Computed values

Calculations on an O vacancy near the interface of SiO2 on the polar faces of Al0.25Ga0.75N (1.8 Å into the amorphous SiO2 from interface 2, the N face, (000-1), of Al0.25Ga0.75N against SiO2, at a site bonded to 1 Ga + 1 Si) with r²SCAN (remark: one site in one model; a metastable level in HSE06; the defect moves or rebonds away from this site; not converged with the cell's size; the same calculation in HSE06 missed its lab check) yield a thermodynamic charge transition level ε(+2/+1) referenced to the Al0.25Ga0.75N valence band maximum of 2.39 eV and a thermodynamic charge transition level ε(+1/0) referenced to the Al0.25Ga0.75N valence band maximum of 0.80 eV.

Calculations on Al vacancy close to the Al0.25Ga0.75N(0001)/Al2O3 interface (4.1 Å into the Al0.25Ga0.75N from interface 2, the N face, (000-1), of Al0.25Ga0.75N against Al2O3, at a site bonded to 4 N) with r²SCAN (remark: one site in one model; a metastable level in HSE06; the defect moves or rebonds away from this site; the same calculation in HSE06 missed its lab check) yield a thermodynamic charge transition level ε(+3/+2) referenced to the Al0.25Ga0.75N valence band maximum of 0.50 eV.

With TASK, we obtain for O on N's site with added H near the interface of Si3N4 on the polar faces of Al0.25Ga0.75N (4.1 Å into the Al0.25Ga0.75N from interface 1, the metal face, (0001), of Al0.25Ga0.75N against Si3N4) (remark: one site in one model; a metastable level in HSE06; the passivant doesn't stay bonded at the defect; the same calculation in HSE06 missed its lab check) a thermodynamic charge transition level ε(+1/0) referenced to the Al0.25Ga0.75N valence band maximum of 0.80 eV.